Computed values

| compound | space group | system | functional | result |
|---|---|---|---|---|
| CuScCr4S8 | #216 | - | DFT (r2SCAN) | shear modulus 33 GPa; Young's modulus 89 GPa |
| V11MnCN5H2 | #8 | - | DFT (r2SCAN) | volume 9.5 Å³ per atom |
| Mg3Co2Ru | #164 | (10-10) facet | DFT (r2SCAN) | surface energy 1.13 J/m² |
| K2AuBi | #63 | - | hybrid DFT (HSE06) | computed least direct gap 1.58 eV; computed band gap with spin-orbit coupling 1.28 eV |
| chlormanganokalite (potassium hexachloromanganate(II)) | - | - | r2SCAN+U+rVV10 | shear modulus 13 GPa; Young's modulus 32 GPa |
| ZnHf2O5 | Cmc21 | - | DFT (r2SCAN) | volume 11.1 Å³ per atom |
| infinite-layer CaCuO2 | - | transition: Néel | HSE06 fit to orders, Monte Carlo | Néel temperature by the fit to orders in HSE06 310 K |
| BaLaGaTcO6 | R3 | - | hybrid DFT (HSE06) | largest atomic moment 1.66 μB; magnetisation 0.14 T; lead of parallel spins over the best other order -118 meV per magnetic atom |
| Cd4O3Te | #215 | (100) facet | DFT (r2SCAN) | surface energy 0.33 J/m² |
| InAlTeSe | #160 | - | optB86b-vdW | density 4.80 g/cm³; energy above competing phases 126 meV/atom |
| ScGaN2 | #186 | - | DFT (r2SCAN) | formation energy -1.23 eV per atom |
| spinel Sn2SiN4 | - | - | r2SCAN+rVV10 | volume 11.3 Å³ per atom |